Simulation summary

Compound; Space group; Functional; Result
Ba5Mn3O12F; P63/m; r2SCAN+U; "effective density of valence states at 300 K 3.9e+20 per cm³; distance to the next valence band of its spin 0.00 eV; distance to the valence top of the other spin 0.03 eV"
monoclinic K2CaNpSe4; P2/m; r2SCAN+rVV10; "effective density of valence states at 300 K 3.7e+19 per cm³; distance to the next valence band of its spin 0.05 eV; distance to the valence top of the other spin 0.33 eV"
monoclinic KMnF4·H2O; C2/c; r2SCAN+U; "effective density of valence states at 300 K 1.3e+21 per cm³; distance to the next valence band of its spin 0.00 eV; distance to the valence top of the other spin 0.33 eV"
cubic LaVF6; Fm-3m; r2SCAN+U; "effective density of valence states at 300 K 1.7e+21 per cm³; distance to the next valence band of its spin 0.00 eV"
Na3ScPu2Se6; C2/m; r2SCAN+rVV10; "effective density of valence states at 300 K 1.2e+19 per cm³; distance to the next valence band of its spin 0.22 eV; distance to the valence top of the other spin 1.33 eV"
Na2PbRhF8; P2/m; r²SCAN; "effective density of valence states at 300 K 9.8e+19 per cm³; distance to the next valence band of its spin 0.06 eV; distance to the valence top of the other spin 0.19 eV"
Rb2EuCl4; I4/mmm; r2SCAN+rVV10; "effective density of valence states at 300 K 2e+21 per cm³; distance to the next valence band of its spin 0.00 eV"
cubic Gd3In5O12; Ia-3d; r²SCAN; "effective density of valence states at 300 K 2.5e+20 per cm³; distance to the next valence band of its spin 0.00 eV; distance to the valence top of the other spin 0.11 eV"